Simulation summary

transition structure of aqueous-phase Al-N bond cleavage in AlCl₂(H₂O)-NHAl(OH)₂(H₂O), a cluster representing AlN, by OH⁻, 3 further explicit waters, etchant at 1 mol/L, hydrolysis; at this point: Al-N breaks by ωB97M-V/SMD//B3LYP-D4 -> Al-N WBO (bond to leaving group) 0.09, intrinsic atomic orbital (IAO) charge on the Al center 1.21 e, leaving N atom charge (IAO) -1.09 e
1st TS of Al-N scission in AlN wet etching (etchant H₃PO₄, water solvent, cluster model Al(OH)₂(H₂O)-NH₂), 3 further explicit waters, etchant at 1 mol/L, a path on which the metal first binds the new group; at this point: Al-O forms by ωB97M-V/SMD//B3LYP-D4 -> Al-N WBO (bond to leaving group) 0.42, intrinsic atomic orbital (IAO) charge on the Al center 1.56 e, leaving N atom charge (IAO) -0.82 e, forming-bond Al–O Wiberg index 0.12